DFT results

Sr3Zn3In [C2/m, No. 12]; r2SCAN; average Bader charge of Sr: 1.27 e; average Bader charge of Zn: -0.99 e; average Bader charge of In: -0.84 e
SrCrTi(PO4)3 [R3c, No. 161]; r²SCAN+U; average Bader charge of Sr: 1.73 e; average Bader charge of Cr: 2.03 e; average Bader charge of Ti: 2.51 e; average Bader charge of P: 3.90 e; average Bader charge of O: -1.50 e